Ruddlesden-Popper Al2La2SrO7 by r²SCAN -> heat of formation -3.5 eV/atom
cubic Co2FeAl(100)/cubic NaCl(100) interface by r2SCAN+rVV10 -> shortest interfacial contact distance 2.60 Å, interface dipole barrier 1.46 eV